SiO2(101) (α-cristobalite, 4.9 single silanols/nm²), band of the bend of OH bonded to Si (the higher in wavenumber of 2 such; one mode per cell) at the reacting site before the step Zn-O-H* + Hf(NMe2)4 → Zn-O-Hf(NMe2)3* + HNMe2 (earlier: ZnMe2 binds at O-H and loses Me as CH4, then H2O replaces the grafted group's Me with OH, releasing CH4), computational cell 1.6 nm² in area by r2SCAN+rVV10 (remark: such values missed their lab check in r2SCAN+rVV10) -> harm. freq. 1152 cm^-1, harmonic wavenumber with deuterium substituted for hydrogen 843 cm^-1